Computed values

diamond cubic silicon (Fd3̄m), C–N complex (CSi–NSi), charge 0, C3v symmetry, local vibrational mode: the highest of 2, 2-fold degenerate by PBEsol at r2SCAN's lattice => harmonic vibrational frequency (64-site supercell, single k-point) 765 cm-1
m-hafnium oxide, Al–Si complex (AlHf–SiHf), charge -1, C1 symmetry, local vibrational mode: the 3rd highest of 3 by HSE06 at r2SCAN's lattice (remark: its lab check passed, but had no case like this; may lie within the host's longitudinal optical band) => wave number within the harmonic approximation 868 cm-1
alpha-quartz silica, C–K complex (C_Si–Kᵢ), charge +1, C1 symmetry, local vibrational mode: the 2nd highest of 4, in a phonon gap by r²SCAN (remark: its lab check passed, but had no case like this; may depend on the cell's size and k-points) => wave number within the harmonic approximation 970 cm-1, vibrational frequency in the harmonic approximation with the defect's C labelled as ¹³C rather than ¹²C 948 cm-1
hydroxylated α-Al₂O₃(0001) surface with 15.3 bridging OH groups per nm², band of the rock of CH3 bonded to Si (mixed with the antisymmetric Si-C stretch of CH3 bonded to Si; the 3rd highest in wavenumber of 3 such; 2 modes per cell) at the reacting site after the step O-H* + SiMe3(NMe2) → O-SiMe3* + HNMe2, 1.4 nm² supercell by rev-vdW-DF2 (remark: such values missed their lab check in r2SCAN+rVV10; the product may have lower forms) => intensity-weighted harmonic frequency ΣI_iω_i/ΣI_i 648 cm-1
β-Si3N4(0001) with 6.0 NH2 and 6.0 NH per nm², gain peak (mostly the symmetric C-H stretch of CH3 bonded to Si) in the infrared difference spectrum (after less before, reacting groups only, field normal to the surface, 20 cm-1 line width) of the step N-H* + SiMe2(NMe2)2 → N-SiMe2(NMe2)* + HNMe2, 1.5 nm² cell by r2SCAN+rVV10 (remark: such values missed their lab check in r2SCAN+rVV10; the product may have lower forms) => wave number (harmonic) 2999 cm-1
bare Ru(0001), band of the Al-Cl stretch of Cl bonded to Al and Ru (one mode per cell) at the reacting site after the step AlCl3 → AlCl2* + Cl*, 1.0 nm² cell by rev-vdW-DF2 (remark: such values missed their lab check in r2SCAN+rVV10; the product may have lower forms) => wave number (harmonic) 336 cm-1
4H-silicon carbide (P6₃mc), P–H complex (P_Si–Hᵢ), 4H polytype, charge 0, Cs symmetry, local vibrational mode: the 2nd highest of 5 by PBEsol at r2SCAN's lattice => wave number within the harmonic approximation 1454 cm-1
2×1-reconstructed (100) face of germanium with one hydrogen atom chemisorbed on every dimer atom, band of the C-H stretch of CH2 bonded to C and N (mixed with the symmetric C-H stretch of CH3 bonded to N; antisymmetric C-H stretch of CH2 bonded to C and N; the lower in wavenumber of 2 such; one mode per cell) at the reacting site after the step Ge-H* + Hf(NEtMe)4 → Ge-Hf(NEtMe)3* + HNEtMe, 1.3 nm² supercell by rev-vdW-DF2 (remark: the product may have lower forms) => wave number (harmonic) 2868 cm-1
InGaZnO₄ (IGZO) (P2/m), H–O complex (Hᵢ–Oᵢ), Ga and Zn ordered in rows, charge +1, C1 symmetry, local vibrational mode: the 3rd highest of 4, shared by the defect's O and H by HSE06 at r2SCAN's lattice (remark: its lab check passed, but had no case like this) => wave number within the harmonic approximation 1069 cm-1
wurtzite gallium nitride, Li–Sn complex (LiGa–SnGa), charge 0, C1 symmetry, local vibrational mode: the 3rd highest of 5, in a phonon gap by r²SCAN (remark: its lab check passed, but had no case like this) => wave number within the harmonic approximation 408 cm-1, harmonic frequency with ⁶Li replacing ⁷Li at the defect's Li site 416 cm-1